Simulation summary

Q: What does PBE0-D3(BJ)//ωB97X-D3(BJ) give for the reaction SiOCl(g) + e⁻ → SiCl(g) + O⁻(g) (remark: not checked against measurements)?
A: The thermochemical threshold at 0 K is 4.12 eV.

Q: What does ωB97M-V//ωB97X-D3(BJ) give for the gas-phase EI fragmentation Si3Cl8 + e⁻ → [SiCl3SiCl2SiCl2]⁺ (rearrangement ion) + Cl + 2e⁻ (parent molecule: octachlorotrisilane) (remark: not checked against measurements)?
A: The thermochemical threshold at 0 K is 11.47 eV.

Task: estimate the r²SCAN-D4//ωB97X-D3(BJ) result for the gas-phase dissociative ionization e⁻ + Rh(Me-amd)(CO) → Rh(CO)⁺ + Me-amd + 2 e⁻ (Me-amd: N,N'-dimethylacetamidinato) (remark: not checked against measurements).
Answer: thermochemical threshold at 0 K 11.20 eV

Q: What does ωB97M-V//ωB97X-D3(BJ) give for the gas-phase ion-pair formation e⁻ + Si(NHtBu)2 → Si(NHtBu)⁻ + NHtBu⁺ (rearranged) + e⁻ (remark: not checked against measurements; a ground state's spin is unsure)?
A: The thermochemical threshold at 0 K is 8.96 eV.